Calculated properties

When Ni<sub>3</sub>PtY<sub>4</sub> (Pmm2) is calculated with r²SCAN, the absorption of a small sphere in water (400 to 700 nm) is 18 μm²/μm³ and the absorption of a small sphere in water (700 to 1350 nm) is 5.2 μm²/μm³.

We ran r²SCAN on SnIrO4 (Cmmm) and found that its absorption of a small sphere in water (400 to 700 nm) is 3.9 μm²/μm³ and its absorption of a small sphere in water (700 to 1350 nm) is 8.8 μm²/μm³.

We ran r²SCAN on ZrAgSi (P-6m2) and found that its absorption of a small sphere in water (400 to 700 nm) is 12 μm²/μm³ and its absorption of a small sphere in water (700 to 1350 nm) is 4.0 μm²/μm³.

We ran r²SCAN+rVV10 on GaSe<sub>2</sub>Te<sub>3</sub>Y<sub>6</sub> (C2/m) and found that its absorption of a small sphere in water (400 to 700 nm) is 19 μm²/μm³ and its absorption of a small sphere in water (700 to 1350 nm) is 13 μm²/μm³.

When ZrPd3In2 (P-3m1) is calculated with r²SCAN, the absorption of a small sphere in water (400 to 700 nm) is 17 μm²/μm³ and the absorption of a small sphere in water (700 to 1350 nm) is 7.3 μm²/μm³.

We ran r²SCAN on B<sub>2</sub>FeNb<sub>2</sub> (Cmmm) and found that its absorption of a small sphere in water (400 to 700 nm) is 11 μm²/μm³ and its absorption of a small sphere in water (700 to 1350 nm) is 4.9 μm²/μm³.

We ran r²SCAN on AgLaPd (Pmma) and found that its absorption of a small sphere in water (400 to 700 nm) is 21 μm²/μm³ and its absorption of a small sphere in water (700 to 1350 nm) is 7.1 μm²/μm³.

When In<sub>3</sub>La<sub>2</sub>Zn<sub>5</sub> (Ibam) is calculated with r²SCAN, the absorption of a small sphere in water (400 to 700 nm) is 14 μm²/μm³ and the absorption of a small sphere in water (700 to 1350 nm) is 5.8 μm²/μm³.

We ran r²SCAN on Al<sub>2</sub>BaCa<sub>2</sub>Ga<sub>2</sub> (R-3m) and found that its absorption of a small sphere in water (400 to 700 nm) is 14 μm²/μm³ and its absorption of a small sphere in water (700 to 1350 nm) is 3.3 μm²/μm³.

When Ca<sub>3</sub>In<sub>2</sub>La (Pmc2<sub>1</sub>) is calculated with r²SCAN, the absorption of a small sphere in water (400 to 700 nm) is 27 μm²/μm³ and the absorption of a small sphere in water (700 to 1350 nm) is 5.8 μm²/μm³.

We ran r²SCAN on CoTa<sub>2</sub> (I4/mcm) and found that its absorption of a small sphere in water (400 to 700 nm) is 11 μm²/μm³ and its absorption of a small sphere in water (700 to 1350 nm) is 3.6 μm²/μm³.

We ran r²SCAN on AcRu2Si2 (I4/mmm) and found that its absorption of a small sphere in water (400 to 700 nm) is 17 μm²/μm³ and its absorption of a small sphere in water (700 to 1350 nm) is 7.3 μm²/μm³.